[r2SCANh] Bi8Ga16TeS31 (P1, No. 1): mean atomic volume = 25 Å³ per atom
[r2SCAN] BiIn7Si8O28(100) surface (C2, No. 5): IP = 7.5 eV